Simulation summary

| Compound | Case | Method | Remark | Result |
|---|---|---|---|---|
| gaseous POCl2 | name: dichlorooxophosphorus | binary-encounter-Bethe (BEB) theory on Hartree-Fock orbitals with an ωB97M-V threshold | not checked against measurements | total electron-impact ionization cross section at 12 eV 0.130 Å²; total electron-impact ionization cross section at 15 eV 0.680 Å²; total electron-impact ionization cross section at 20 eV 2.71 Å²; total electron-impact ionization cross section at 30 eV 5.90 Å²; total electron-impact ionization cross section at 50 eV 8.73 Å²; total electron-impact ionization cross section at 70 eV 9.46 Å² |
| surface reaction Al(CH3)3_ads → Al(CH3)2_ads + CH3_ads on Mo(110) with a F precoverage of 10.7 × 10¹⁴ atoms/cm² | A = 1.12 nm² | harmonic transition-state theory on r2SCAN+rVV10//rev-vdW-DF2 | the same calculation in rev-vdW-DF2 missed its lab check on clean surfaces' barriers; the layer rearranges into a higher form than its reference, and a lower one may exist; the layer has a lower arrangement that the search missed; the saddle has no imaginary mode on a rigid slab; may be too fast, as any rise to the separated fragments isn't counted | log10 of the forward rate constant in s⁻¹ (200 °C) 9.2; log10 of the forward rate constant in s⁻¹ (300 °C) 9.7; log10 of the forward rate constant in s⁻¹ (400 °C) 10.2 |
| neutral Be atom interacting with a neutral Ti atom in vacuum | lowest state found, E(AB) − E(A) − E(B) | scalar-relativistic MP2 | not checked against measurements; less sure, as one determinant describes the pair poorly | interaction energy (2.2 Å apart) 0.206 eV |
| amorphous gallium zinc oxide with an atomic Ga:Zn ratio of 1:1 | H that isn't a hydroxyl's at an O vacancy holding one H (charge 0; with one electron trapped on metals) | HSE06 on r2SCAN geometries | not checked against measurements; a learned potential made the glass; such forms are almost never the stable ones; some sites may ionize in a larger cell | isotropic ¹H hyperfine coupling (mean over 19 sites) 54 MHz; isotropic ¹H hyperfine coupling (lowest of 19 sites) 3 MHz; isotropic ¹H hyperfine coupling (highest of 19 sites) 253 MHz; scatter (1σ) of the isotropic ¹H hyperfine coupling (over 19 sites) 65 MHz; isotropic ¹H hyperfine coupling (mean over the 4 sites where it's bonded to 2 Ga) 84 MHz; isotropic ¹H hyperfine coupling (mean over the 9 sites where it's bonded to 1 Ga and 1 Zn) 62 MHz |
| monoclinic gallium oxide | gallium-site silicon (Si_Ga), charge +1, on the Ga site with 4 O at 1.84 to 1.87 Å, atom: O with 1 Si at 1.66 Å and 1 Ga at 2.07 Å, 1.7 Å from the defect | PBEsol ΔSCF on r2SCAN geometries | such values missed their lab check | core-level O 1s binding-energy shift (relative to the same site in the perfect crystal) 0.62 eV; core-level O 1s binding-energy shift (relative to the mean over O's sites in the perfect crystal) 0.73 eV |
| low quartz (silica) | iridium at an interstitial site (Ir_i), μ_tot(q = +1) = 2 μB, μ_tot(q = 0) = 1 μB, q = +1 in a metastable atomic configuration | DD-r2SCAN | - | transition level above valence band (+1/0) 6.15 eV; transition level below conduction band (+1/0) 4.44 eV |
| polar orthorhombic (Pca21) HfO2 with Er on 6.25% of the cation sites and compensating vacancies on 1.56% of the O sites | (111) film at +2% biaxial strain, one quasi-random Hf30Er2O63 cell, single domain, axis 1 the long one and 3 along the polarization as counted from fluorite | LDA | not checked against measurements | elastic constant C11 348 GPa; elastic constant C22 386 GPa; elastic constant C33 383 GPa; elastic constant C23 123 GPa; elastic constant C13 105 GPa; elastic constant C12 133 GPa |
| neutral Si atom interacting with a neutral S atom in vacuum | lowest-lying state found, taken as positive with the positive pole at S | scalar-relativistic r2SCAN | - | dipole moment (0.125 Å apart) 1.10 D; dipole moment (0.15 Å apart) 1.15 D; dipole moment (0.2 Å apart) 1.27 D; dipole moment (0.25 Å apart) 1.28 D; dipole moment (0.3 Å apart) 0.92 D; dipole moment (0.35 Å apart) 0.02 D |